DFT results

ordered Cd0.5Hg0.5O in I-42d, tetragonal by MACE-MPA-0 (machine-learned potential) → frequency of the lowest Γ-point optical mode (negative values denote imaginary frequencies) 44.41 cm-1
Fe2BaC2 in I4/mmm, tetragonal, +3% biaxial strain in (001), no Poisson relaxation by MACE-MPA-0 (machine-learned potential) → strain energy per atom 25.96 meV atom⁻¹, average of the two in-plane principal stresses (tension taken as positive) 9.580 GPa